V_O defect in the interface region of a-Al2O3 on a-InGaZnO4, 1.2 Å into the amorphous Al2O3 from interface 1, total charge +1, reaction: H in the O vacancy → the vacancy + H on a nearby anion; r2SCAN (remark: one path at one site in one model; the reactants have a lower arrangement; the products have a lower arrangement; only H's modes are counted; not checked against measurements); zero-point correction to the forward barrier (with hydrogen) -0.090 eV; zero-point correction to the forward barrier (with deuterium) -0.064 eV; zero-point correction to the reverse barrier (with hydrogen) -0.171 eV; zero-point correction to the reverse barrier (with deuterium) -0.121 eV; zero-point correction to the reaction energy (with hydrogen) 0.080 eV; zero-point correction to the reaction energy (with deuterium) 0.057 eV
an N dangling bond (backed by three Ga) near the interface of Al2O3 on GaN(0001), 1.1 Å into the GaN from interface 2, the N face, (000-1), of GaN against Al2O3, total charge +1, reaction: among the atoms of N-H + H on an anion, a step that breaks N-H and O-H and forms N-H, Al-O and O-H; r2SCAN (remark: one path at one site in one model; a more direct path may be much lower; the reactants have a lower arrangement; only H's modes are counted; not checked against measurements); zero-point correction to the forward barrier (with hydrogen) -0.163 eV; zero-point correction to the forward barrier (with deuterium) -0.115 eV; zero-point correction to the reverse barrier (with hydrogen) -0.169 eV; zero-point correction to the reverse barrier (with deuterium) -0.119 eV; zero-point correction to the reaction energy (with hydrogen) 0.006 eV; zero-point correction to the reaction energy (with deuterium) 0.004 eV
V_O near the interface of an amorphous Al2O3 layer on bixbyite In2O3(001), 7.2 Å into the bixbyite In2O3 from interface 2, total charge +1, reaction: H in the O vacancy → the vacancy + H on a nearby anion; r2SCAN (remark: one path at one site in one model; may include a change elsewhere in the stack; an end point may not be fully relaxed; only H's modes are counted; not checked against measurements); zero-point correction to the forward barrier (with hydrogen) -0.045 eV; zero-point correction to the forward barrier (with deuterium) -0.032 eV; zero-point correction to the reverse barrier (with hydrogen) -0.191 eV; zero-point correction to the reverse barrier (with deuterium) -0.135 eV; zero-point correction to the reaction energy (with hydrogen) 0.146 eV; zero-point correction to the reaction energy (with deuterium) 0.104 eV
SiO2 on Si(001), model 2, Si dangling bond (backed by three Si, a centre of the Pb family) near the interface, 1.2 Å into the Si from interface 2, total charge 0, reaction: Si-H + HF → Si-F + H2; r2SCAN (remark: one path at one site in one model; the products have a lower arrangement; only H's modes are counted; not checked against measurements); zero-point correction to the forward barrier (with hydrogen) -0.111 eV; zero-point correction to the forward barrier (with deuterium) -0.078 eV; zero-point correction to the reverse barrier (with hydrogen) 0.003 eV; zero-point correction to the reverse barrier (with deuterium) 0.002 eV; zero-point correction to the reaction energy (with hydrogen) -0.114 eV; zero-point correction to the reaction energy (with deuterium) -0.080 eV
threefold-coordinated Ga with a dangling bond, bonded to two As and one O, near the interface of Al2O3 on the Ga-terminated GaAs(001) surface, 0.5 Å into the GaAs from interface 2, the lower cation-terminated (001) face of GaAs against Al2O3, total charge 0, reaction: Ga-H → bare Ga + H on a nearby anion; r2SCAN (remark: one path at one site in one model; only H's modes are counted; not checked against measurements); zero-point correction to the forward barrier (with hydrogen) -0.067 eV; zero-point correction to the forward barrier (with deuterium) -0.047 eV; zero-point correction to the reverse barrier (with hydrogen) -0.151 eV; zero-point correction to the reverse barrier (with deuterium) -0.107 eV; zero-point correction to the reaction energy (with hydrogen) 0.084 eV; zero-point correction to the reaction energy (with deuterium) 0.059 eV
unsaturated bond on a Ge atom bonded to three other Ge atoms, close to the interface of Al2O3 on Ge(001), 0.7 Å into the Ge from interface 1, the upper (001) face of Ge against Al2O3, total charge 0, reaction: Ge• + H2 → Ge-H + H; r2SCAN (remark: one path at one site in one model; the released atom ends up bonded, not free; only H's modes are counted; not checked against measurements); zero-point correction to the forward barrier (with hydrogen) -0.015 eV; zero-point correction to the forward barrier (with deuterium) -0.011 eV; zero-point correction to the reverse barrier (with hydrogen) -0.151 eV; zero-point correction to the reverse barrier (with deuterium) -0.107 eV; zero-point correction to the reaction energy (with hydrogen) 0.135 eV; zero-point correction to the reaction energy (with deuterium) 0.096 eV
O vacancy near an interface of the HfO2/SiO2/Si(001) stack, 0.3 Å into the Si from interface 1, the upper (001) face of Si against SiO2, total charge +1, reaction: Si-H-Si → Si-Si + H on a nearby anion; r2SCAN (remark: one path at one site in one model; the products have a lower arrangement; only H's modes are counted; not checked against measurements); zero-point correction to the forward barrier (with hydrogen) -0.039 eV; zero-point correction to the forward barrier (with deuterium) -0.028 eV; zero-point correction to the reverse barrier (with hydrogen) -0.162 eV; zero-point correction to the reverse barrier (with deuterium) -0.115 eV; zero-point correction to the reaction energy (with hydrogen) 0.123 eV; zero-point correction to the reaction energy (with deuterium) 0.087 eV
N DB with three Ga back bonds near the HfO2/(0001) GaN interface, 1.1 Å into the GaN from interface 2, the N face, (000-1), of GaN against HfO2, total charge +1, reaction: among the atoms of N-H + H on an anion, a step that breaks N-H, Hf-O, O-H and Hf-H and forms N-Hf, N-H, O-Hf, O-H and Hf-O; r2SCAN (remark: one path at one site in one model; a more direct path may be much lower; the end was held apart, and is no minimum; may include a change elsewhere in the stack; the H2 is bound to the site; a doubtful saddle; no saddle lies above both ends; more than one step, with one saddle converged; the path dips below its start; the end differs between HSE06 and r2SCAN; only H's modes are counted; not checked against measurements); zero-point correction to the forward barrier (with hydrogen) -0.238 eV; zero-point correction to the forward barrier (with deuterium) -0.168 eV; zero-point correction to the reverse barrier (with hydrogen) 0.000 eV; zero-point correction to the reverse barrier (with deuterium) 0.000 eV; zero-point correction to the reaction energy (with hydrogen) -0.238 eV; zero-point correction to the reaction energy (with deuterium) -0.168 eV